Simulation summary

We ran r2SCAN+rVV10 on a shorted capacitor of polar (Pca21) Hf0.5Zr0.5O2 (001) between N-ended TiN(111) electrodes (8 cation planes thick, ordered alloy, rock-salt TiN strained to fit the film, abrupt single-domain model, polarization counted from cubic fluorite, with 1/2 O added for each outermost cation at its top interface, polarized toward the top interface, planes counted from the interface that the polarization points away from) (remark: not checked against measurements; an electrode reconstructed) and found that its density of states at the Fermi level in cation plane 1 is 0.00032 per eV per cation, its density of states at the Fermi level in cation plane 2 is 1.7e-05 per eV per cation, its density of states at the Fermi level in cation plane 3 is 1.1e-06 per eV per cation, its density of states at the Fermi level in cation plane 4 is 9.7e-08 per eV per cation, its density of states at the Fermi level in cation plane 5 is 8.5e-08 per eV per cation and its density of states at the Fermi level in cation plane 6 is 8.7e-07 per eV per cation.